Simulation summary

Q: What does r²SCAN give for O diffusion along the Σ9 (221)[1$\bar{1}$0] symmetric tilt grain boundary in bcc Mo (remark: this method missed its lab check)?
A: The E$_{segr}$ vs the solute in its ground-state site in bulk Mo (<0 = bound) is -2.85 eV.

Task: estimate the r²SCAN result for an O atom (bonded to 3 Ga and 1 Zn; 3.92 Å from the defect) at interstitial H (charge -1; as H on metal; nearest metals Ga at 1.6 Å, Zn at 1.9 Å, Ga at 3.0 Å, Ga at 3.2 Å and Ga at 3.2 Å) in amorphous GaZnO_x (Ga/Zn = 5/1) (remark: not checked against measurements; a learned potential made the glass; usually not the lowest form at this charge; without the cell's charged background, about 0.2 eV higher per unit of positive charge; with the core hole its sign may differ).
Answer: initial-state O 1s core-level binding energy shift relative to the O average in the defect-free film 0.39 eV and O 1s binding energy shift in the initial-state approximation, relative to the same atom without the defect -0.04 eV

Task: estimate the r²SCAN with HSE06 band edges result for Li on Hf's site in HfZrO4 (space group P21) (an ordered alloy) (remark: the host's gap may be too narrow; the carriers probably lie mostly on the host's atoms).
Answer: transition level (1−/3−) above E$_{v}$ 1.60 eV and transition level (1−/3−) below E$_{c}$ 4.11 eV

Task: estimate the transition-state theory on HSE06-D3(BJ)//r²SCAN+rVV10 result for the reaction Ga(CH3)2* + H* → GaCH3* + CH4(g) (elimination from an adsorbed fragment; the group's CH3 leaves with the other site's H) at two bonded surface atoms (In-H and N-Ga(CH3)2) on otherwise clean InN(10-10) (1.61 nm² cell) (remark: not checked against measurements; a carrier lies partly on the slab's underside; the surface rearranged as it relaxed).
Answer: log10 k (k in s⁻¹) at 400 °C -1.8, log10 k (k in s⁻¹) at 550 °C 0.9 and log10 k (k in s⁻¹) at 700 °C 2.8

Task: estimate the r²SCAN on HSE06 geometries result for interstitial W in alpha-Al2O3 (space group R-3c) (charge +2, spin 1, about S6 symmetry, nucleus: Al with 6 O at 1.78 to 2.18 Å, 2.31 Å from the atom with the most spin, mean of 2 alike) (remark: the isotropic part lacks core polarization).
Answer: ²⁷Al Fermi contact coupling A$_{iso}$ -22.8 MHz and ²⁷Al anisotropic hyperfine constant b (A∥ = a + 2b) 0.32 MHz

Task: estimate the r²SCAN result for F diffusion along the Σ11 (113)[1-10] symmetric tilt grain boundary in bcc W (remark: this method missed its lab check).
Answer: interstitial F migration energy along [1$\bar{1}$0] 0.67 eV and interstitial F migration energy along [33$\bar{2}$] 3.55 eV

Q: What does r²SCAN+rVV10 give for a single Co adatom on monolayer h-BN under 1.5% of biaxial tension?
A: The nearest-neighbor B distance at the lowest-energy site is 2.33 Å, the adatom z coordinate at its ground-state site, with the clean surface's topmost atom at z = 0 is 1.80 Å, the Bader charge at the most stable site is 0.13 e and the absolute Hirshfeld spin moment of the adatom at its most stable site is 2.78 μB.

Task: estimate the HSE06 on r²SCAN geometries result for an In atom (neighbours O at 2.08, 2.12, 2.16 and 2.19 Å; nearest metal Zn at 3.30 Å; 2.06 Å from the defect) at an O vacancy with one H 4.3 Å away (charge 0; as H on metal; the missing O was bonded to 2 In and 2 Zn; the metals nearest to the vacant site are Zn at 1.9 Å, In at 2.1 Å, Zn at 2.2 Å, Zn at 2.6 Å and Zn at 3.2 Å) in In-Ga-Zn oxide (amorphous, 1:1:2 metal atomic ratio) (remark: not checked against measurements; a learned potential made the glass; it may ionize in a larger cell; this method's Ga and In couplings were 30 to 70% too small in two measured radicals; the isotropic part lacks core polarization; this form is never the stable one in HSE06).
Answer: isotropic hyperfine constant A$_{iso}$ of ¹¹⁵In 1451 MHz, principal hyperfine parameter A$_{ii}$ of ¹¹⁵In (smallest in magnitude) 1417 MHz, intermediate-magnitude principal value of the ¹¹⁵In hyperfine tensor 1418 MHz and largest-magnitude principal value of the ¹¹⁵In hyperfine tensor 1518 MHz

Task: estimate the LAK on r²SCAN geometries result for a Ga atom (bonded to 4 O at 1.83 to 1.90 Å) in amorphous InGaO_x (In/Ga = 1/1) (defect-free, quenched sample 8) (remark: such values missed their lab check; a learned potential made the glass; the sign means little, as η is near 1).
Answer: ⁷¹Ga quadrupole coupling C_Q (eQV_zz/h) -9.5 MHz

Task: estimate the r²SCAN with semicore states result for the 24 Zn atoms in amorphous InZnO_x (In/Zn = 2/1) (defect-free, quenched sample 6) (remark: such values missed their lab check; a learned potential made the glass).
Answer: mean abs(C_Q) of Zn-67 over all sites 22.6 MHz, ⟨abs(C_Q)⟩ of ⁶⁷Zn over the 19 sites with 4 Zn–O bonds each 22.1 MHz and ⟨abs(C_Q)⟩ of ⁶⁷Zn over the 4 sites with 5 Zn–O bonds each 18.0 MHz

Task: estimate the r²SCAN result for a complex of a substitutional N impurity at the O site and a substitutional N impurity at the O site in rutile germanium dioxide (space group P4$_{2}$/mnm) (in its lowest form at each charge) (remark: the supercell may bias an open shell's anisotropy; not checked against measurements).
Answer: strain derivative of the defect formation energy, dE_f/dε, for biaxial tension in the (001) plane, q = -1, E$_{F}$ at the VBM -89 meV/%, strain derivative of the defect formation energy for uniaxial stress along [100] (tensile strain positive), charge state -1, E$_{F}$ at the VBM, minimum over defect orientations -29 meV/% and strain coefficient of the formation energy (tension positive) for uniaxial loading along [100] with free lateral relaxation, most positive over orientations, charge -1, Fermi level at E$_{V}$ -19 meV/%

Task: estimate the optB86b-vdW on r²SCAN geometries result for Pd migration by the vacancy mechanism in RuSi (space group Pm-3m) (on Si's site, paired with a vacancy of Si) (remark: not checked against measurements; may not be converged with the cell's size).
Answer: solute–vacancy binding energy (positive = attractive) -0.11 eV

Task: estimate the HISS result for a substitutional Rh impurity at the Ga site in zinc blende gallium phosphide (space group F$\bar{4}$3m) (net spin 0 μB at charge +2 and 1 μB at charge +1).
Answer: mass-weighted structural difference ΔQ = (Σ m$_{i}$ ΔR_i²)^½ between charge states +2 and +1 2.13 amu^½ Å and maximum atomic displacement between charge states +2 and +1 0.15 Å

Q: What does HSE06 give for a regular Si-Ge bond near the interface of SiO2 on Ge(001) (0.2 Å into the amorphous SiO2 from interface 2, total charge 0, reaction: Si-Ge + H2O → Si-OH + H-Ge) (remark: one path at one site in one model; the bonds that change differ from those named; not checked against measurements)?
A: The activation energy of the forward reaction is 1.02 eV, the activation energy for the reverse reaction, E$_{a}$,r is 0.97 eV and the ΔE = E$_{final}$ − E$_{initial}$ is 0.05 eV.

Q: What does HSE06 give for an O atom (bonded to 3 Al at 1.73 to 2.04 Å; 5.0 Å from the defect's centre; 4.3 Å into the amorphous Al2O3 from the interface) at an O vacancy (charge 0; 0.4 Å into the amorphous Al2O3 from the interface) in a stack of amorphous Al2O3 on amorphous In3GaZn2O8 (remark: one small model of the interface)?
A: The q_O (IAO, ground state) is -0.91 e.

Q: What does r²SCAN+rVV10 give for the band of the bend of OH bonded to Si (the highest in wavenumber of 3 such; one mode per cell) at the reacting site before the step O-H* + SiMe2(NMe2)2 → O-SiMe(NMe2)2* + CH4 on a-SiO$_{2}$ with 4.1 surface OH sites per nm² (1.5 nm² cell) (remark: such values missed their lab check in r2SCAN+rVV10; one small patch, and a learned potential made the glass)?
A: The ω$_{harm}$ is 1142 cm-1 and the harmonic wavenumber with deuterium substituted for hydrogen is 856 cm-1.

Task: estimate the rev-vdW-DF2 on r²SCAN+rVV10 geometries result for the reaction Si-O + H2S → Si-SH + H-O of one molecule with one Si-O bond in SiCO glass without hydrogen (carbon content 9 at.%, represented by Si$_{42}$C$_{10}$O$_{64}$) (at one 1.63 Å bond picked as typical, with the attacked Si bonded to 4 O, and the leaving O to 2 Si at an angle of 134° to the bond) (remark: not checked against measurements; the glass is a bond-switching model).
Answer: energy of the pre-reaction complex relative to the gas-phase molecule and the bare glass -0.48 eV

Q: What does harmonic transition-state theory on RPBE//rev-vdW-DF2 give for the reaction Co(Me-amd)2* → Co(Me-amd)* + Me-amd* on Co/Si-terminated CoSi(100) precovered with 2.6 N(CH3)2 per nm² (1.56 nm² cell, Me-amd: N,N'-dimethylacetamidinate) (remark: a lower path may have been missed; DFT didn't follow the whole path; may be too fast, as any rise to the separated fragments isn't counted)?
A: The log10(reaction probability per collision from the gas) at 300 °C, site blocking by the layer ignored is -20.8.

Task: estimate the r²SCAN result for an O atom (bonded to 1 In and 3 Zn; 3.37 Å from the defect) at an O vacancy (charge 0; the missing O was bonded to 3 In; nearest metals In at 1.5 Å, In at 2.2 Å, In at 2.6 Å, In at 3.5 Å and Zn at 3.5 Å) in amorphous In-Ga-Zn oxide (In:Ga:Zn = 5:1:6) (remark: such values missed their lab check; a learned potential made the glass; includes a lasting rearrangement of the glass).
Answer: NQCC C_Q for ¹⁷O -3.01 MHz and quadrupole asymmetry parameter η 0.51

Q: What does LAK with a full core hole on r²SCAN geometries give for an O atom (neighbours Ga at 1.83 Å (which has 4 O), Zn at 1.93 Å (4 O), Zn at 2.02 Å (4 O), Zn at 2.19 Å (5 O)) in In-Ga-Zn oxide (amorphous, 2:3:1 metal atomic ratio) (defect-free, quenched sample 2, 1 eV broadening, energy scale calibrated to ZnO's measured peak) (remark: such values missed their lab check; a learned potential made the glass)?
A: The X-ray absorption onset E$_{onset}$ at the O K edge (0.25 Mb criterion) is 532.62 eV, the intensity-weighted mean energy of the O K-edge absorption (528–548 eV) is 538.31 eV, the 1st peak energy in O K-XANES (of 2 peaks) is 535.3 eV and the O K-edge XAS peak position (peak 2 of 2) is 543.3 eV.

Task: estimate the DD-RSH-CAM result for a substitutional Pt impurity at the Li site in ferroelectric lithium tantalate (remark: spin-orbit coupling matters here, and is left out; less sure for a partly filled d or f shell).
Answer: transition level (1+/1−) above E$_{v}$ 4.33 eV and transition level (1+/1−) below E$_{c}$ 2.21 eV

Q: What does HSE06 give for a complex of a substitutional B impurity at the Mg site and a substitutional Na impurity at the Mg site in B1 magnesium oxide (charge -1, spin 1/2, about Cs symmetry, nucleus: B with 3 O at 1.52 to 1.57 Å, 2 Mg at 2.53 Å and 1 Na at 2.56 Å, part of the defect and with the most spin) (remark: in a test radical the isotropic part was over 25% off the all-electron value)?
A: The principal ¹¹B hyperfine coupling constant of smallest magnitude is 596 MHz, the principal ¹¹B hyperfine coupling constant with the second-largest absolute value is 598 MHz, the ¹¹B principal hyperfine component A$_{zz}$ (largest in magnitude) is 709 MHz and the core-polarization correction to the ¹¹B Fermi-contact hyperfine coupling is -34.9 MHz.

Q: What does r²SCAN on r²SCAN+rVV10 geometries give for a Zr atom (in C4H12N2Zr; bonded to 2 N, and to 3 O of the surface) of the adsorbed product of the step O-H* + O-Zr(NMe2)3* → (O)2Zr(NMe2)2* + HNMe2 (earlier: Zr(NMe2)4 binds at O-H and loses NMe2 as HNMe2) on amorphous InGaZnO4 with 6.9 OH per nm² (coverage 0.86 per nm²) (remark: one small patch, and a learned potential made the glass; the surface is metastable, as it has a lower form; the product may have lower forms)?
A: The Bader charge on Zr in the ground state is 2.50 e, the atoms-in-molecules (AIM) charge on Zr with the core vacancy present and its charge counted is 2.49 e and the change in adsorbate Bader electron population from the ground state to the core-hole state (overestimates electron transfer) is 0.60.

Q: What does r²SCAN+rVV10 give for one Sr atom on free-standing monolayer 1T-SnS2 with one S vacancy in the upper face (remark: this method missed its lab check; a lower state that displaces an atom of the sheet isn't counted)?
A: The −ΔE$_{ads}$ at the most stable site, relative to the free atom is 4.78 eV, the E$_{f}$ at the lowest-energy site (μ_Sr = bulk Sr) is -2.80 eV and the lowest-energy-site energy with respect to an adatom on the pristine monolayer is -0.77 eV.

Task: estimate the r²SCAN ΔSCF on r²SCAN+rVV10 geometries result for a surface O atom (bonded to H and 3 La; 0.5 Å above the adsorbate-free surface's top heavy atom) beside reacted EtSH (split into C2H5S (on La) and H (on O)) on clean hexagonal La$_{2}$O$_{3}$(0001) (coverage 0.83 per nm²) (remark: its lab check passed, but had no case like this; other products may be lower; a little less sure, as it converged slowly).
Answer: O 1s core ionization energy (relative to the vacuum level of the surface with no adsorbate, calibrated using one experimental peak) 536.06 eV

Q: What does r²SCAN give for interstitial N in monoclinic ZrO2 (space group P21/c) (net spin 0 μB at charge -1 and 1 μB at charge -2) (remark: a lower electronic state was found; one charge is never the lowest (negative U); one vibration describes it poorly; such values missed their lab check)?
A: The Huang–Rhys factor on the q = -1 potential energy surface, starting from the q = -2 structure is 68, the effective vibrational quantum ħΩ at charge -1 along the generalized coordinate Q between charge states -1 and -2 is 41 meV and the effective vibrational quantum ħΩ at charge -2 along the generalized coordinate Q between charge states -1 and -2 is 31 meV.

Task: estimate the r²SCAN result for Er-doped m-HfO$_{2}$ (P21/c), 6.25 cat% Er, with 1.56% compensating O vacancies (clamped to the polar phase's (001) plane at 0% biaxial strain, in its own lowest orientation, one quasi-random Hf30Er2O63 cell) (remark: not checked against measurements).
Answer: total energy relative to the ferroelectric orthorhombic (Pca2_1) film -41.6 meV per formula unit

Task: estimate the PBE0-D3(BJ)/SMD//B3LYP-D4 result for water-induced Ge–O bond scission in aqueous Ge(OH)$_{3}$-OGe(OH)$_{3}$ (a molecular model of GeO$_{2}$) (1 further explicit water, in pure water, an alternative to the lowest path found, associative path) (remark: this method missed its lab check).
Answer: Gibbs energy of activation at 25 °C taken as the largest increase from the reactants or any preceding minimum 70.2 kJ mol⁻¹

Q: What does ωB97M-V//r²SCAN+rVV10 give for ZnEt2 adsorbed on Ge(111), with one Cl on each top Ge atom (coverage 0.80 per nm², intact) (remark: not checked against measurements; at best metastable, as a reacted form is lower in r2SCAN+rVV10)?
A: The adsorption energy, defined as E(adsorbate/surface) − E(surface) − E(free adsorbate) is -0.41 eV.

Q: What does RPBE-D3//r²SCAN+rVV10 give for SiH(NMe2)3 adsorbed on bare monoclinic HfO2(001) (coverage 0.95 per nm², intact) (remark: not checked against measurements; the surface is metastable, as it has a lower form; at best metastable, as a reacted form is lower in r2SCAN+rVV10; a bond of the surface opens)?
A: The adsorption energy, defined as E(adsorbate/surface) − E(surface) − E(free adsorbate) is -1.93 eV.

Task: estimate the r²SCAN result for Ta substituting for Cu at the (112)[1-10] symmetric tilt grain boundary in θ-CuAl2 (one solute atom per 0.83 nm²) (remark: not checked against measurements; may depend strongly on the coverage; the fracture surfaces are metastable).
Answer: solute-induced change in the work of separation per solute atom in the Rice-Wang model, solute staying where cleavage leaves it (negative = embrittling) 0.99 eV, change in ideal work of separation per area, solute remaining where cleavage leaves it 0.19 J/m² and free surface segregation energy E$_{seg}$ (bulk CuAl$_{2}$ substitutional reference, solute not moved from its as-cleaved site, exothermic negative) -0.59 eV

Q: What does LAK on r²SCAN geometries give for GaAlAs$_{2}$:Cd (P-4m2, 12.5% of Ga sites, [Cd] = 1.4×10²¹ cm⁻³) (ordered alloy, periodic array of neutral dopants, at the undoped r2SCAN lattice, no spin-orbit coupling) (remark: not checked against measurements; the mass is rough, as the band is strongly mixed)?
A: The Fermi-surface band velocity as a fraction of the undoped band's, corrected for folding by the dopant superlattice is 0.93.